Computed values

We ran HSE06 hybrid DFT on K₅BeO₃I in Ima2, orthorhombic and found that its computed least direct gap is 2.85 eV.
When Li3Ca4Al2H9 in I4mm is calculated with r2SCAN meta-GGA, the volume is 12.4 Å³/atom.